Calculated properties

According to HSE, ZrPt$_{6}$Si$_{4}$ [No. 187] has a mean atomic volume of 15.1 Å^3/atom.
At the mBJ level, FeB$_{2}$ (iron diboride) [No. 62] (pressure: 15 GPa) shows a calculated minimum direct band gap of 0.837 eV.
According to MACE-MPA-0 (machine-learned potential), BaSrNb2O6 [Fm-3m] (remark: doubtful: the cell and its end members may not have kept one structure) has an E$_{mix}$ (ref. BaNbO$_{3}$ and SrNbO$_{3}$, both Pm-3m) of 5.063 meV atom⁻¹.
According to PET-MAD-S 1.6 (machine-learned potential), MgZnSn [No. 186] has a ΔE$_{f}$ of -0.09 eV atom⁻¹.
At the GGA-PBEsol level, MnNiAl [No. 129] (remark: without LO-TO splitting) shows a highest optical phonon frequency at Γ of 355 cm^-1.
According to EAM (force field), ZrTiAu [No. 107] (remark: doubtful: it relaxed to a cell whose proportions differ from the given one's by over 8%) has a mean atomic volume of 20.1 Å^3/atom.
At the HISS+SOC level, GeSc$_{4}$STe$_{6}$ [No. 164] shows a calculated minimum direct band gap of 1.494 eV.
According to HSE06+D3, HfRuI$_{6}$ [No. 162] has a calculated energy gap of 2.37 eV.
At the GGA-PBEsol level, Al$_{3}$BP$_{3}$Sb [No. 38] (remark: without LO-TO splitting) shows a highest optical phonon frequency at Γ of 604 cm^-1.
At the MACE-MPA-0 (machine-learned potential) level, IrPtAl$_{2}$ [No. 65] (remark: without LO-TO splitting) shows a highest optical phonon frequency at Γ of 310 cm^-1.
At the SCAN level, HfZrNiSi3 [Amm2, no. 38] (in the unit cell of HfTiNiSi3) shows a D(E) averaged from about 0.2 eV below to about 0.2 eV above E$_{F}$ of 0.506 states/eV per atom.
At the rVV10 level, ordered HfS$_{1.5}$Se$_{0.5}$ [No. 6] shows a calculated minimum direct band gap of 0.969 eV.